At the DFT-PBE level, Mo2Fe in Fmmm (uniaxially strained by +1% along [001]) shows a maximum distance from Fe to its first-shell neighbors of 3.137 Å and an avg. transverse strain εT of -0.275 %.

According to DFT (LDA), FeCoNi2 in Cm ((001)-plane biaxial strain: +1%) has a maximum distance from Fe to its first-shell neighbors of 2.479 Å and an ε⊥ (normal to the (001) plane) of -0.963 %.

At the DFT-PBE level, FeCo7 in Fmmm shows a maximum distance from Fe to its first-shell neighbors of 2.527 Å.

At the DFT-PBEsol level, FeCo2 in C2/m (-1.5% biaxial strain in the (001) plane) shows a maximum distance from Fe to its first-shell neighbors of 2.557 Å and an ε⊥ (normal to the (001) plane) of 1.546 %.